Compound	Space group	Case	Theory	Remark	Result
PdCu₈	I4/mmm	-	r2SCAN	-	phonon-limited electrical resistivity at room temperature in the lowest-resistivity direction 2.28 μΩ cm
Ge(TeO3)2	P21/c	-	r2SCAN	-	net magnetic moment μ 0.00 Bohr magnetons per atom
AgCdGaTe₃	Cc	temperature: 600, bands: hse06, carriers: electrons, doping: 19	strained cells' stresses (r2SCAN+rVV10)	-	P-wave modulus M as provided to AMSET 67 GPa
BaSrDy₄O₈	Pmc2₁	(0 0 1) slab	r2SCAN	-	surface energy per unit area 1.15 J/m²
Au₃Hg₇	C2/m	-	r2SCAN	-	net magnetic moment μ 0.00 Bohr magnetons per atom
Bi₃ScS₆	P2₁/m	temperature: 600, bands: hse06, carriers: holes, doping: 19	r2SCAN's bands fitted to HSE06's (with spin-orbit coupling)	-	Eg used (HSE06+SOC) 1.17 eV
Bi₂Ir₂O₇ (bismuth iridate)	Fd3̄m	(1 1 1) slab	r2SCAN	-	surface energy per unit area 1.16 J/m²
MgCdSe₂	P4̄m2	(1 1 3) slab	r2SCAN+rVV10	-	surface energy per unit area 0.69 J/m²
Cu₂ZnSiTeSe₃	Cm	-	r2SCAN+rVV10	-	density 5.49 g cm⁻³; energy relative to the most stable decomposition products 28 meV/atom; E_coh per atom 3.56 eV per atom
LiGaTeS	I212121	-	r2SCAN	-	G-modulus 20 GPa; Young's modulus E 50 GPa
GdTiSbO₆	P312	-	Boltzmann equation in r2SCAN	without scattering by spins	lattice thermal conductivity anisotropy ratio κ_max/κ_min at room temperature (BTE, r2SCAN) 1.23; smallest principal value of the lattice thermal conductivity tensor at room temperature calculated with the r²SCAN functional 6.06 W/(m K); direction-averaged lattice contribution to the thermal conductivity at room temperature from Boltzmann transport theory at the r2SCAN level 6.99 W/(m K)
MgZn₄S₅	P3m1	-	r2SCAN	-	volume 20.2 A^3/atom